| crystal | case | theory | remark | length of the breaking Rh-N bond in the transition state [Å] | N-H bond length in the transition state (forming bond) [Å] | rigid-slab imaginary frequency at the first-order saddle point, given as a positive number [1/cm] | net QTAIM charge on the adsorbate in the transition state [e] | ZPE correction to the forward barrier [eV] |
|---|---|---|---|---|---|---|---|---|
| reaction Rh(Me-amd)(CO)2* + H* → Rh(CO)2* + HMe-amd* on Rh(111) precovered with 10.2 H per nm² | 1.57 nm² cell, HMe-amd: N,N'-dimethylacetamidine, Me-amd: N,N'-dimethylacetamidinate | rev-vdW-DF2 | the barrier may be far too high, as the path may not begin at the reactant's lowest pose; DFT didn't follow the whole path | 3.54 | 1.63 | 400 | -0.23 | -0.01 |